β-Si3N4(0001) with 6.0 NH2 and 6.0 NH per nm², band of the symmetric N-H stretch of weakly hydrogen-bonded NH2 bonded to Si (2 modes per cell) at the reacting site before the step N-H* + SiMe3Cl → N-SiMe3* + HCl, 1.5 nm² cell
functional: r2SCAN+rVV10
remark: such values missed their lab check in r2SCAN+rVV10; rough for a hydrogen-bonded group
fundamental frequency in the Morse oscillator model: 3339 1/cm

α-cristobalite SiO<sub>2</sub>(101) surface with 4.9 single silanol groups per nm², band of the O-H stretch of weakly hydrogen-bonded OH bonded to Si (3 modes per cell) at the reacting site before the step O-H* + Si(nPr)(OMe)3 → O-Si(nPr)(OMe)2* + MeOH, in-plane cell area of 1.6 nm²
functional: r2SCAN+rVV10
remark: such values missed their lab check in r2SCAN+rVV10; rough for a hydrogen-bonded group
fundamental frequency in the Morse oscillator model: 3499 1/cm